DFT results

crystal & symmetry & case & functional & remark & result \\
\hline
(100) Rh$_2$CaGe$_2$ surface & I4/mmm & 8.2 Å thick & r2SCAN-L & - & DOS within ~0.2 eV of E$_F$ 0.419 states/eV per atom \\
Sn$_3$Yb & Pm$\bar{3}$m & - & BEEF-vdW & doubtful & DOS within ~0.2 eV of E$_F$ 0.267 states/eV per atom; ⟨v$_F$⟩ 7.232 10⁵ m/s \\
AlZn$_3$ & P4/mmm & - & r²SCAN & - & unit-cell edge length a 2.757 Å; c lattice constant 7.806 Å; density 6.245 g cm⁻³; average distance from each atom to its closest neighbor 2.734 Å; smallest interatomic separation 2.727 Å \\
(001) Ni$_2$PtCo$_2$ surface & C2/m & 12.1 Å thick & HSEsol & doubtful: the run may have ended in a false, metastable or unconverged electronic or spin state & net magnetic moment μ 1.25 μB per atom \\